Simulation summary

At the r2SCAN+U level, monoclinic FeCr(BO$_3$)$_2$ in P2$_1$/c shows a density of 4.24 g/cm³ and an energy above competing phases of 1 meV/atom. According to r²SCAN, Ca2Zn3SiP2 in P63/mmc has a density of 3.84 g/cm³, an energy above competing phases of 26 meV/atom and a cohesive energy of 3.22 eV/atom. At the r2SCAN+rVV10 level, CuSc2O4 in I4/mmm shows a density of 4.83 g/cm³, an energy above competing phases of 486 meV/atom and a cohesive energy of 5.96 eV/atom. According to r2SCAN+D4, monoclinic P$_2$ICl$_7$ in P2$_1$ has a density of 2.41 g/cm³ and an energy above competing phases of 85 meV/atom. At the r²SCAN level, cubic MgAg$_4$Al$_3$ in Im$\bar{3}$m shows a density of 6.78 g/cm³, an energy above competing phases of 58 meV/atom, a cohesive energy of 3.04 eV/atom and a states at Fermi level of 0.28 per eV per atom. At the r2SCAN+U level, orthorhombic Ba$_4$FeO$_5$ in Immm shows a density of 5.96 g/cm³ and an energy above competing phases of 21 meV/atom. At the r2SCAN+rVV10 level, orthorhombic NiMnO$_2$F$_2$ in Cmmm shows a density of 5.13 g/cm³ and a cohesive energy of 4.73 eV/atom. At the r²SCAN level, NaVWO6 in P-1 shows a density of 5.06 g/cm³, an energy above competing phases of 12 meV/atom and a cohesive energy of 5.82 eV/atom. At the r2SCAN+rVV10 level, RaS2O7 in C2/c shows a density of 4.15 g/cm³, an energy above competing phases of 68 meV/atom and a cohesive energy of 4.69 eV/atom. At the r²SCAN level, cubic BaRh$_4$Sb$_{12}$ in Im$\bar{3}$ shows a density of 7.99 g/cm³, an energy above competing phases of 24 meV/atom, a cohesive energy of 3.72 eV/atom and a states at Fermi level of 0.47 per eV per atom. According to r²SCAN, monoclinic Ba$_2$LaNbO$_6$ in P2$_1$/c has a density of 6.18 g/cm³ and a cohesive energy of 6.44 eV/atom. At the r²SCAN level, monoclinic Sr$_3$Os$_2$Tc$_2$O$_{12}$ in C2 shows a density of 7.18 g/cm³, an energy above competing phases of 30 meV/atom and a cohesive energy of 5.64 eV/atom. At the r2SCAN+D3 level, triclinic iodine (I) in P$\bar{1}$ shows a density of 4.82 g/cm³, an energy above competing phases of 32 meV/atom and a states at Fermi level of 0.38 per eV per atom. As measured, I (orthorhombic, Cmce) has a density of 4.94 g/cm³ (293 K). According to r2SCAN+rVV10, monoclinic K$_2$AgAuCl$_6$ in C2/m has a density of 3.72 g/cm³, an energy above competing phases of 3 meV/atom and a cohesive energy of 2.96 eV/atom. At the PBE level, cubic Laves phase HfZn$_2$ shows a density of 10.35 g/cm³, an energy above competing phases of 15 meV/atom, a cohesive energy of 3.09 eV/atom and a states at Fermi level of 0.77 per eV per atom. According to r2SCAN+rVV10, rhombohedral Na$_2$GeTeO$_6$ in R3 has a density of 4.81 g/cm³, an energy above competing phases of -45 meV/atom and a cohesive energy of 4.33 eV/atom.